Mn5Co3Sb4 (P-42m) / r²SCAN / energy of formation -0.15 eV per atom
FeCrTeO6 (P4_2nm) / r2SCAN+U / net moment 0.22 μB per atom
CeBC3 (Pbam) / GGA-PBE / energy of formation -0.23 eV per atom
Rb3Fe2O6 (Pm) / r2SCAN+U / largest atomic moment 3.06 μB / magnetisation 0.06 T / lead of parallel spins over the best other order -29 meV per magnetic atom
BaMg2Bi2 (P-3m1) / HSEsol / calculated band gap 1.14 eV
NaF (R3m) / r²SCAN / electronic permittivity by r2SCAN 1.81 [experiment: NaF (Fm-3m): electronic permittivity 1.7 (table mostly at 300 K)]
MoCr2C2 (Cmcm), spin-unpolarized / r²SCAN / density 7.66 g/cm³ / cohesive energy 5.45 eV/atom / states at Fermi level 0.646 per eV per atom
BeAlB (F-43m) / GGA-PBE / net moment 0.00 μB per atom
RbLiLu2O4 (R3m) / r2SCANh / net moment 0.00 μB per atom
Sb2B4O9 (P1) / GGA-PBE / calculated least direct gap 4.55 eV
CrVO5 (P4/n) / r2SCAN+U / volume 12.6 Å³ per atom
La2YMn3P3O3 (Cmme) / r²SCAN / volume 17.6 Å³ per atom
RbBaGdH6 (P-6) / r²SCAN / volume 15.6 Å³ per atom
1T-LiTiS2 (P-3m1) / r²SCAN / largest atomic moment 0.67 μB / magnetisation 0.16 T / lead of parallel spins over the best other order 3 meV per magnetic atom
CsKPt (P6_3/mmc) / r2SCAN+rVV10 / volume 32.5 Å³ per atom
ThCo2 (Cmmm) / r²SCAN / largest atomic moment 1.58 μB / magnetisation 0.00 T / size of the spin polarisation at Fermi level 0.0 % / lead of parallel spins over the best other order -34.6 meV per magnetic atom
Si3O4F4 (I-42d) / r²SCAN / electronic permittivity by r2SCAN 1.25
ZnMoN2 (R3m) / r²SCAN / net moment 0.00 μB per atom
K3LiPb2O6 (C2/m) / r2SCAN+rVV10 / energy of formation -1.51 eV per atom
Re3PS3 (R-3) / r²SCAN / shear modulus 43.7 GPa / Young's modulus 105 GPa
CsAgI3 (I4/mmm) / HSE / calculated band gap 0.00 eV
Y2Cu2In (P4/mbm) / r²SCAN / net moment 0.00 μB per atom
2H delafossite AuAlO2 / GGA-PBE / net moment 0.00 μB per atom
Cs7Mn2F11 (Cmmm) / r2SCAN+U / net moment 0.00 μB per atom